Li₂YScO₄ (lithium yttrium scandium oxide) (space group P2/c), ion: O, by: vacancy, directions: 1; a learned potential (on structures that it relaxed and DFT didn't); MLIP migration energy for vacancy-mediated O diffusion along the most favorable pathway: 1.40 eV